First-principles data

[HSE06 on r2SCAN+rVV10 geometries] a (101) superlattice of rutile TiO2 and SnO2, 2 and 1 cation planes in turn, stress-free (remark: not checked against measurements; the rutile cell can't hold a distortion that may lower it): energy above the phase-separated mixture of 0.667 rutile TiO2 and 0.333 rutile SnO2 = 64.2 meV per formula unit